First-principles data

Task: estimate the PBEsol result for a Li-for-Mg substitution in MgZrRuRh (P4mm, No. 99) (1 in 8).
Answer: energy of substitution 1.04 eV

Task: estimate the PBEsol result for the (110) surface of Sc2SbTe (P4/mmm) (8.7 Å film) (remark: doubtful).
Answer: electronic density of states near the Fermi level (within about 0.2 eV) 0.454 states/eV per atom

Task: estimate the PBEsol result for Nb substituting for V in Mg2VO4 (Fd-3m) (1 in 4).
Answer: electronic density of states near the Fermi level (within about 0.4 eV) 0.296 states/eV per atom, spin polarisation in the vicinity of the Fermi level 96.73 %, net spin magnetic moment per cell 4 Bohr magnetons and max. atomic spin moment m<sub>s</sub> 1.053 Bohr magnetons

Q: What does HSE06 give for a Co-for-Zr substitution in ZrGeO<sub>4</sub> (I4<sub>1</sub>/a, No. 88) (10% Co)?
A: The lattice parameter a is 4.843 angstrom, the c-axis lattice parameter is 10.54 angstrom, the mean distance between the dopant and its 8 nearest neighbours is 2.142 angstrom and the relative change in volume per atom is -0.899 %.

Task: estimate the r2SCAN+rVV10 result for the neutral Ga vacancy (site 3 of 4) in Ga<sub>4</sub>Al<sub>4</sub>P<sub>7</sub>As (P1, No. 1) (32-atom cell).
Answer: theoretical largest eigenvalue gap in the neighborhood of the Fermi level 1.507 eV and theoretical energy gap between occupied and unoccupied states 0.000 eV

Q: What does HSE06 give for a P-for-N substitution (site 2 of 2) in Ta<sub>2</sub>N (P-31m, No. 162) (1 in 9)?
A: The energy of substitution is 2.92 eV.

Q: What does PBEsol give for BaPdAgZn (R3m)?
A: The electronic density of states near the Fermi level (within about 0.2 eV) is 0.412 states/eV per atom, the average band velocity magnitude at E<sub>F</sub> is 5.615 10⁵ m/s, the VRH shear modulus G is 21.18 GPa, the VRH Young's modulus is 55.78 GPa, the c<sub>11</sub> is 97.48 GPa and the c<sub>12</sub> is 44.55 GPa.

Q: What does N12 give for the (110) Hf<sub>3</sub>RhCo<sub>2</sub> surface (P4/mmm, No. 123) (8.9 Å film)?
A: The net magnetization is 0.08 μB per atom.

Q: What does r2SCAN+D3(BJ) give for Ti<sub>3</sub>VCN<sub>3</sub> (R3m, No. 160) (remark: doubtful: it includes the strain energy of another functional's geometry)?
A: The enthalpy of formation is -1.64 eV per atom.

Q: What does PET-OMat-S (machine-learned potential) give for a Mo-for-Zr substitution in Sc<sub>2</sub>ZrS<sub>3</sub> (P6<sub>3</sub>/mmc, No. 194) (1 in 6)?
A: The energy of substitution is 2.56 eV.

Q: What does HSE06 give for ScTiO (P4/nmm, No. 129) (remark: doubtful: it includes the strain energy of another functional's geometry)?
A: The enthalpy of formation is -1.99 eV per atom.

Task: estimate the PBEsol result for a neutral W-on-Ti antisite (14-fold site) in Ti<sub>2</sub>V<sub>5</sub>W<sub>5</sub> (P3m1, No. 156) (36-atom cell).
Answer: electronic density of states near the Fermi level (within about 0.4 eV) 1.108 states/eV per atom

Q: What does PBEsol+DMFT give for the neutral P vacancy (4-fold site) in BaYMn<sub>4</sub>P<sub>4</sub> (P4/mmm, No. 123) (40-atom cell)?
A: The max. long-lived d moment (PM state) is 2.845 Bohr magnetons and the highest instantaneous on-site magnetic moment of the d electrons is 3.167 Bohr magnetons.

Task: estimate the r²SCAN result for the (001) surface of Mo (Pm-3n) (8.1 Å film) (remark: doubtful).
Answer: electronic density of states near the Fermi level (within about 0.2 eV) 0.836 states/eV per atom

Q: What does HSE06 give for HfZr<sub>2</sub>Ta<sub>3</sub>N<sub>6</sub> (P3m1, No. 156)?
A: The electronic density of states near the Fermi level (within about 0.4 eV) is 0.239 states/eV per atom.

Task: estimate the HISS result for a sheet of MgSnGe2O6 (R3) (2 layers) (remark: doubtful).
Answer: ionization potential (IP) 6.92 eV

Task: estimate the r²SCAN result for In<sub>5</sub>P<sub>2</sub>AsSb<sub>2</sub> (Imm2, No. 44).
Answer: lattice parameter a 4.386 angstrom, lattice parameter b 21.98 angstrom, c-axis lattice parameter 6.182 angstrom, density ρ 5.318 g/cm3, average distance from each atom to its closest neighbor 2.625 angstrom and min. internuclear distance 2.555 angstrom

Q: What does r2SCAN+D4 give for the neutral In vacancy (site 3 of 6) in In<sub>6</sub>AlP<sub>2</sub>As<sub>5</sub> (Cm, No. 8) (42-atom cell, from the pure elements) (remark: doubtful)?
A: The E<sub>f</sub> is 3.90 eV.

Q: What does PBEsol give for Sr<sub>4</sub>Ru<sub>2</sub>CoNiSi<sub>4</sub> (I-42m, No. 121)?
A: The volume is 22.9 Å^3/atom.

Q: What does PBEsol give for the neutral vanadium vacancy in Hf<sub>3</sub>VC<sub>4</sub> (Pm-3m, No. 221) (32-atom cell)?
A: The electronic density of states near the Fermi level (within about 0.4 eV) is 0.279 states/eV per atom.

Q: What does PBEsol give for the (10-10) surface of GdOs2 (P63/mmc) (4.6 Å film)?
A: The average distance from each atom to its closest neighbor is 2.660 angstrom, the height difference between the highest and lowest nuclei in the film is 3.335 angstrom and the min. internuclear distance is 2.341 angstrom.

Task: estimate the BEEF-vdW result for the (010) Fe<sub>5</sub>As surface (Cmmm, No. 65) (11.8 Å film) (remark: doubtful: it includes the strain energy of another functional's geometry).
Answer: surface energy 2.71 J/m²

Task: estimate the PBEsol result for the (10-10) ordered CaMg<sub>1.5</sub>Zn<sub>0.5</sub> surface (P6<sub>3</sub>/mmc, No. 194) (5.3 Å film).
Answer: surface energy 0.74 J/m²

Q: What does PBEsol give for ScHfRh<sub>6</sub> (P4/mmm, No. 123)?
A: The volume is 14.8 Å^3/atom.